Within HSE06 hybrid DFT, Li2Ba2SbBi (P-6m2) is found to have a cell parameter a of 4.950 angstrom, a cell parameter along the c axis of 9.203 angstrom, a density of 5.265 g/cm3, a mean nearest-neighbour (NN) spacing of 3.123 angstrom and a shortest interatomic distance of 2.858 angstrom.
Within MS0, a neutral Ag vacancy in Sc2MnAgC (P4/mmm) (30-atom cell) (remark: not the ground state) is found to have a density of states within about 0.4 eV of the Fermi energy of 0.557 states/eV per atom, a spin polarisation near the Fermi level of -8.68 %, a net μ_spin per cell of 18.52 μB and a highest spin magnetic moment among all atomic sites of 3.487 μB.
Within DFT (PBEsol), Ga5P4Sb (100) (I-4) (17.6 Å thick layer) is found to have an EA of 3.7 eV.
Within PET-OMat-S (machine-learned potential), KRuS3 (R-3m) is found to have an enthalpy of formation of -0.5 eV per atom.
InGa5PAs5 (Cm) was studied in WC+SOC, where its calculated bandgap energy equals 0.3 eV.
CoNiAl5 (Cm) was studied in PBEsol+DMFT, where its largest long-lived d-shell local moment in the paramagnetic state equals 0.323 μB, its largest equal-time local magnetic moment of any d shell equals 1.381 μB and its ratio of the quasiparticle effective mass to the band mass equals 1.455.
Ag substituting for Ca (next to 5 Br and 1 Cl) in Ca2Br3Cl (Pm) (1 in 8) was studied in r2SCAN meta-GGA, where its ΔE_sub equals 6.5 eV.
CuAsSe2 (Pnma) was studied in B3PW91, where its calculated largest eigenvalue gap in the neighborhood of the Fermi level equals 1.238 eV and its calculated energy of the lowest unoccupied state relative to the highest occupied state equals 1.238 eV.
Within DFT (PBEsol), the (101) surface of Cs2TeCl4Br2 (I4/mmm) (12.2 Å film) is found to have an ionization energy of 5.9 eV.
Within r2SCAN meta-GGA, a neutral Hf vacancy (next to 3 C and 3 N) in Hf8C5N3 (R-3m) (32-atom cell) is found to have a density of states within about 0.4 eV of the Fermi energy of 0.112 states/eV per atom.
Cs3RbLi4Si2O8 (P1) was studied in SevenNet-0+D3(BJ) (machine-learned potential), where its volume per atom equals 15 Å³/atom.
Within DFT (PBEsol), Mg2Cd3STe4 (Cm) is found to have a volume per atom of 31 Å³/atom.